Calculated properties

tetragonal EuPtAgGe2 in I-4m2, #119 / PBEsol (remark: not the ground state) / transverse speed of sound in a polycrystal 1.860 km/s / elastic Debye temperature 231.8 K
monoclinic MnCo3Ni in Cm, #8 / MACE-MPA-0 (machine-learned potential) / transverse speed of sound in a polycrystal 3.241 km/s / elastic Debye temperature 478.3 K
orthorhombic Ta4NbV2 in Cmmm, #65 / HSE06 / transverse speed of sound in a polycrystal 2.288 km/s / elastic Debye temperature 299.0 K
tetragonal LaTaNbRu3 in I4/mmm, #139 / HSE06 / transverse speed of sound in a polycrystal 2.716 km/s / elastic Debye temperature 345.8 K
tetragonal Mg2PtAuSb2 in P-4m2, #115 / PET-OMAD-S (machine-learned potential) / transverse speed of sound in a polycrystal 2.005 km/s / elastic Debye temperature 240.4 K
NaTlCdS2 in C2/m / r2SCAN / transverse speed of sound in a polycrystal 1.545 km/s / elastic Debye temperature 173.3 K
Mg2Sn2GeO8 in C2 / SevenNet-l3i5 (machine-learned potential) / transverse speed of sound in a polycrystal 3.168 km/s / elastic Debye temperature 458.7 K
orthorhombic Al3In2As5 in Imm2, #44 / PBE0 / transverse speed of sound in a polycrystal 2.897 km/s / elastic Debye temperature 328.5 K
monoclinic Sc5InN6 in P2/m, #10 / PBEsol / transverse speed of sound in a polycrystal 5.318 km/s / elastic Debye temperature 778.3 K
orthorhombic Mg3Hf3Ir3InGa2 in Imm2, #44 / PBEsol / transverse speed of sound in a polycrystal 2.096 km/s / elastic Debye temperature 275.6 K
triclinic Mo3WO12 in P1, #1 / PET-OMat-S (machine-learned potential) / transverse speed of sound in a polycrystal 2.483 km/s / elastic Debye temperature 338.8 K
orthorhombic Ba2SrS3 in Immm, #71 / PBEsol / transverse speed of sound in a polycrystal 2.582 km/s / elastic Debye temperature 274.4 K
orthorhombic Mg2PdO4 in Cmmm, #65 / PBEsol / transverse speed of sound in a polycrystal 3.922 km/s / elastic Debye temperature 585.7 K
TiMo2 in Fmmm / PBEsol / transverse speed of sound in a polycrystal 3.095 km/s / elastic Debye temperature 415.2 K
Cs3KH4O4 in P1 / r2SCAN / transverse speed of sound in a polycrystal 1.635 km/s / elastic Debye temperature 208.5 K
Be2CdSe2Te in Cmc21 / PBEsol / transverse speed of sound in a polycrystal 2.407 km/s / elastic Debye temperature 287.3 K
rhombohedral Ga5B3P8 in R3m, #160 / PBEsol / transverse speed of sound in a polycrystal 4.187 km/s / elastic Debye temperature 539.3 K
trigonal ZnVF6 in P312, #149 / PBEsol / transverse speed of sound in a polycrystal 2.277 km/s / elastic Debye temperature 335.5 K
orthorhombic PbSi5C6 in Pmm2, #25 / HISS / transverse speed of sound in a polycrystal 5.896 km/s / elastic Debye temperature 865.9 K
tetragonal BaCoNiP2 in I-4m2, #119 / HSE06 / transverse speed of sound in a polycrystal 2.982 km/s / elastic Debye temperature 374.6 K
FeRhAl2 in P4/mmm / HSE06 / transverse speed of sound in a polycrystal 4.324 km/s / elastic Debye temperature 616.8 K
orthorhombic SrNiRuSiGe in C2221, #20 / PET-OMat-S (machine-learned potential) / transverse speed of sound in a polycrystal 2.898 km/s / elastic Debye temperature 362.9 K
LaYTl2Te4 in P2/m / PBEsol / transverse speed of sound in a polycrystal 1.684 km/s / elastic Debye temperature 171.2 K
triclinic FrRuCl2F4 in P-1, #2 / r2SCAN (remark: not the ground state) / transverse speed of sound in a polycrystal 1.141 km/s / elastic Debye temperature 134.3 K